| Formula | Symmetry | Case | Method | Remark | top zone-centre optical mode [cm^-1] |
|---|---|---|---|---|---|
| Lu<sub>3</sub>Si<sub>2</sub>N<sub>3</sub>O<sub>4</sub> | I-4m2, No. 119 | - | MACE-MPA-0 (machine-learned potential) | without LO-TO splitting | 976 |
| WCo2Cu | I4/mmm | on the lattice of WRh2Cu | DFT-HSE06 | doubtful; without LO-TO splitting | 230 |
| anti-NiAs-type niobium nitride | - | +0.75% uniaxial strain along [1-100] | DFT-PBEsol | without LO-TO splitting | 658 |
| calcium orthovanadate (Ca<sub>3</sub>V<sub>2</sub>O<sub>8</sub>) | C2/m, No. 12 | - | DFT-r2SCAN | without LO-TO splitting | 932 |